Computed values

Compound; Symmetry; System; Method; Workfunction [eV]; lab value
AgCu2Sn; Pmn21, No. 31; (100) surface, t_film = 4.4 Å; r²SCAN; 4.6; -
Ta2NbC3; P-62m, No. 189; (10-11) surface, t_film = 10.0 Å; PW91; 4.8; -
NaAlSi; P4/nmm, No. 129; (100) surface, t_film = 10.2 Å; r²SCAN; 3.6; -
C49 TiSi2; -; (001) surface, t_film = 7.2 Å; PBE; 4.4; TiSi2 (Fddd): work function = 3.95 eV